compound  symmetry  theory  formation energy [eV/atom]
NiBe₃  No. 51  DFT-r2SCAN  -0.29
Lu₂PdSi₃  No. 51  DFT-r2SCAN  -0.86
KAlHF3  Cmmm  r²SCAN+rVV10  -2.82
ScPb₆As₇  No. 148  revTPSS  -0.09